| Formula | Case | Theory | O–H bond length of the H with the most positive partial charge [Å] | Zero-point energy (ZPE) [kJ/mol] | V coordination number |
|---|---|---|---|---|---|
| [V(NH$_{3}$)(H$_{2}$O)$_{5}$]³⁺(aq) | triplet state, octahedral geometry | B3LYP-D4/C-PCM with no outer waters | 0.973 | 428.3 | 6 |